DFT results

compound  symmetry  functional  result
Sn<sub>2</sub>Tl<sub>2</sub>RbCl<sub>7</sub>  Imm2, #44  r²SCAN+rVV10  electron mass (along c) 0.90 m_e; electron mass (along a) 2.3 m_e; electron mass (along b) 2.4 m_e
Ti<sub>2</sub>EuNaO<sub>6</sub>  Pmn2<sub>1</sub>, #31  DFT (r2SCAN)  electron mass (along b) 6.8 m_e; electron mass (along c) 8.8 m_e; electron mass (along a) 27 m_e